First-principles data

Task: estimate the r2SCAN result for AlAs₂Ga₂Sb (P3m1).
Answer: V/N 24.8 Å³/atom

Q: What does PBEsol give for Hf₂N₈Ti₃Zr₃ (P2/m)?
A: The cell length a is 6.240 Å, the b-axis length is 3.129 Å, the unit-cell edge length c is 8.854 Å, the ρ is 8.512 g/cm^3, the average nearest-neighbor distance is 2.170 Å and the ∠(a, c) of the conventional cell is 90.37 deg.

Task: estimate the r2SCAN result for ordered W₀.₅Mo₀.₅O₃ (P2₁) (remark: doubtful).
Answer: CBM effective mass 0.51 m_e

Task: estimate the MEAM (force field) result for face-centered cubic palladium (biaxially strained by -1% in the (110) plane).
Answer: strain energy 2.363 meV/atom and direction-averaged in-plane stress σ_ip (positive for tension) -2.566 GPa

Task: estimate the r2SCAN result for CrNiTe₂ (P3̄m1) (under uniaxial strain of +3% in the [112̄0] direction) (remark: doubtful).
Answer: magnetic moment 0.59 μB/atom

Task: estimate the PBEsol result for ordered Sc₀.₅In₀.₅N (R3̄m) (biaxially strained by +3% in the (112̄0) plane) (remark: without LO-TO splitting).
Answer: highest optical phonon frequency at Γ 549 cm^-1

Task: estimate the PBEsol result for O₆SnSr₂Zr (Fm3̄m) (remark: doubtful).
Answer: directional harmonic mean hole mass ⟨1/m_h*⟩⁻¹ 1.206 m_e

Task: estimate the PBEsol result for Co₂Ir (P3m1) (pressurized to 6 GPa).
Answer: magnetic moment 0.00 μB/atom